Compound  Symmetry  System  Functional  Remark  Result
rhombohedral PdBi₂MnO₆  R3, no. 146  chromium dopant on a manganese site, 1 in 4  PBEsol  not the ground state; doubtful: the moment doesn't fit the electron count, so bands are partly filled on this k-mesh  net spin moment of the cell 9.265 μB; largest spin moment on one atom 2.538 μB
Mg2MoInO6  R3  Ca substituting for Mg (site 1 of 2), 1 in 8  r²SCAN  -  net spin moment of the cell 4 μB; largest spin moment on one atom 0.650 μB
monoclinic InAl₃P₃As  Cm, no. 8  neutral vacancy on the arsenic sublattice, 48-atom cell  r²SCAN  -  net spin moment of the cell 1 μB; largest spin moment on one atom 0.093 μB
half-Heusler VCoGe  -  neutral germanium on the vanadium site, 24-atom cell  r²SCAN  -  net spin moment of the cell 1 μB; largest spin moment on one atom 0.148 μB
triclinic YMnGeO₅  P1̄, no. 2  neutral vacancy on the manganese sublattice (site 1 of 2), 32-atom cell  PBEsol  -  net spin moment of the cell 3 μB; largest spin moment on one atom 2.334 μB
melilite-type Sr₂MnSi₂O₇  -  neutral vacancy on the silicon sublattice, 48-atom cell  PBEsol  -  net spin moment of the cell 16 μB; largest spin moment on one atom 3.252 μB
monoclinic Li₂MgRuO₄  P2/m, no. 10  neutral native lithium interstitial, 32-atom cell  r²SCAN  -  net spin moment of the cell 7 μB; largest spin moment on one atom 1.229 μB
cubic NaBaIrH₆  F4̄3m, no. 216  nickel dopant on an iridium site, 1 in 4  PBEsol+SOC  doubtful: the moment doesn't fit the electron count, so bands are partly filled on this k-mesh  net spin moment of the cell 0.847 μB; largest spin moment on one atom 0.256 μB; largest orbital moment on one atom, in size 0.013 μB
monoclinic Hg₂PCl₂  C2/m, no. 12  silver dopant on a mercury site (next to 1 Cl and 1 P), 1 in 12  r²SCAN  -  net spin moment of the cell 1 μB; largest spin moment on one atom 0.282 μB
trigonal MgCdZnSe₃  P3m1, no. 156  indium dopant on a zinc site (site 2 of 2), 1 in 6  PBEsol  doubtful  net spin moment of the cell 0.107 μB; largest spin moment on one atom 0.022 μB
rhombohedral MgMn₂SnO₆  R3, no. 146  fluorine dopant on an oxygen site (site 1 of 2), 1 in 24  r²SCAN+rVV10  -  net spin moment of the cell 33 μB; largest spin moment on one atom 4.245 μB
montroydite (HgO)  Pnma  Au substituting for Hg, 1 in 16  EV93  -  net spin moment of the cell 0.999 μB; largest spin moment on one atom 0.420 μB
delafossite copper gallium oxide  -  molybdenum dopant on a gallium site, 14.3% Mo  PBEsol  -  net spin moment of the cell 3 μB
tetragonal Ti₃Rh₂Au  P4/mmm, no. 123  niobium dopant on a titanium site (next to 8 Rh and 4 Ti), 1 in 12  rev-vdW-DF2  doubtful  net spin moment of the cell 3.39 μB
trigonal ZrSn₄Se₁₀  P3̄m1, no. 164  neutral vacancy on the tin sublattice (site 2 of 2), 45-atom cell  rVV10  doubtful  net spin moment of the cell 0.222 μB; largest spin moment on one atom 0.057 μB
tetragonal Ca₃Al₂O₆ (tricalcium aluminate)  I4/mmm, no. 139  phosphorus dopant on an oxygen site (next to 1 Al), 1 in 30  r²SCAN+D3(BJ)-ATM  -  net spin moment of the cell 1 μB; largest spin moment on one atom 0.396 μB
InCrS₃  -  chlorine dopant on a sulfur site (next to 1 Cr and 2 In) in a sheet, 1 in 12  PBEsol  -  net spin moment of the cell 13 μB; largest spin moment on one atom 3.195 μB
cubic double perovskite strontium aluminum tantalate  -  chromium dopant on an aluminum site, 1 in 4  PBEsol+SOC  -  net spin moment of the cell 2.999 μB; largest spin moment on one atom 2.603 μB; largest orbital moment on one atom, in size 0.045 μB
orthorhombic Pb₃SnSe₄  Cmmm, no. 65  bismuth dopant on a lead site (site 2 of 2), 16.7% Bi  LDA  doubtful  net spin moment of the cell 0.000 μB; largest spin moment on one atom 0.000 μB
wolframite-type GaTaO4  P2/c  Gd substituting for Ta, 1 in 4  r²SCAN  -  net spin moment of the cell 5 μB; largest spin moment on one atom 6.840 μB
Be3ZnS2Se2  Cmm2  As substituting for S, 1 in 8  r²SCAN  -  net spin moment of the cell 1 μB; largest spin moment on one atom 0.256 μB
monoclinic TeO₂ (tellurium dioxide)  C2/c, no. 15  iron dopant on a tellurium site, 1 in 8  rVV10  -  net spin moment of the cell 4 μB; largest spin moment on one atom 2.916 μB
tetragonal RbNaMg₂P₂  P4mm, no. 99  neutral vacancy on the rubidium sublattice, 24-atom cell  r²SCAN  -  net spin moment of the cell 0.998 μB; largest spin moment on one atom 0.120 μB
Sr3Mn2O7  I4/mmm  neutral Sr vacancy (12-fold site), 48-atom cell  r²SCAN+rVV10  not the ground state  net spin moment of the cell 26 μB; largest spin moment on one atom 2.531 μB
β-indium monoselenide  -  ruthenium dopant on an indium site, 1 in 16  HSE06+D3(BJ)  doubtful  net spin moment of the cell 0.500 μB; largest spin moment on one atom 0.454 μB
monoclinic Cu₂In₂SiS₆  Cc, no. 9  neutral vacancy on the copper sublattice (site 2 of 2), 44-atom cell  r²SCAN+rVV10  -  net spin moment of the cell 0.999 μB; largest spin moment on one atom 0.191 μB
rhombohedral In₃Al₃PAs₅  R3, no. 146  tin dopant on an aluminum site (site 3 of 3), 1 in 6  LDA  doubtful  net spin moment of the cell 0.001 μB; largest spin moment on one atom 0.000 μB
trigonal BaVAsO₆  P312, no. 149  neutral native arsenic interstitial, 27-atom cell  PBEsol+U  -  net spin moment of the cell 3 μB; largest spin moment on one atom 0.969 μB
Cu2CdSiS4  Pmn21  Hf substituting for Cu, 1 in 8  r²SCAN  -  net spin moment of the cell 1 μB; largest spin moment on one atom 0.390 μB
8H-CdI2  P3m1  Se substituting for I (site 2 of 8), 1 in 24  LDA  -  net spin moment of the cell 1 μB; largest spin moment on one atom 0.688 μB
cubic LiZrPdIn  F4̄3m, no. 216  neutral zirconium on the palladium site, 32-atom cell  r²SCAN+D3(BJ)  doubtful: the moment doesn't fit the electron count, so bands are partly filled on this k-mesh  net spin moment of the cell 3.539 μB; largest spin moment on one atom 0.923 μB
rhombohedral YAuO₂  R3̄m, no. 166  neutral vacancy on the gold sublattice, 28-atom cell  r²SCAN  doubtful  net spin moment of the cell 1 μB